First-principles data

GdMo5O8 in P21/c, no. 14 | r2SCAN+U shifted to the HSE06 gap | n (λ = 589 nm, E at 12° to a) 3.07 | refractive index n along [010] at λ = 589 nm 3.08 | n (λ = 589 nm, E at 32° to c) 3.33